First-principles data

Crystal & System & Theory & Shortest Mo-O bond distance [angstrom] & Largest bonded Mo–O distance [angstrom] & Mo-Mo bond length (min) [angstrom] & Upper end of the Mo–Mo bond-length range [angstrom] & Mo–N(ads) bond length [angstrom] \\
\hline
O(2×1)/Mo(110) with threefold-hollow adsorption at θ_O = 0.5 & surface Mo atom (bonded to 2 O and 10 Mo, and to N of the adsorbate; 1.1 Å below the adsorbate-free surface's top heavy atom) beside intact adsorbed benzotriazole, θ = 0.89 nm⁻² & r2SCAN+rVV10 & 2.05 & 2.09 & 2.64 & 3.18 & 2.23 \\